bare Co(0001) slab, surface Co atom (bonded to 9 Co, and to 2 C of the adsorbate; 0.1 Å above the adsorbate-free surface's top heavy atom) beside intact adsorbed CoCp2, coverage 1.19 per nm² by RPBE ΔSCF on r2SCAN+rVV10 geometries (remark: its lab check passed, but had no case like this; partly dissociated, with a bond stretched by over 18%; its calibration, in a metal, may not carry over; at best metastable, as a reacted form is lower; about the mean of a spin-split line) => core-level Co 2p3/2 binding energy (from the Fermi level, calibrated to one measured line) 778.09 eV